First-principles data

At the r²SCAN + Landauer transport level, the bcc-Mo Σ11[1-10](113) STGB with W impurities (sitting substitutionally on Mo positions, solute excess counted as 3.04 solute atoms per nm²) (remark: this method missed its lab check on pure metals' clean boundaries; the solute hardly binds there; the solute's site lies off the boundary plane; may not be converged) shows a change in specific resistance relative to the clean grain boundary of 0.016 fΩ m², a specific resistance of 0.874 fΩ m², a mean electron reflectivity of 51.6 % and a Landauer conductance per unit area of 0.5907 ×10¹⁵ S/m².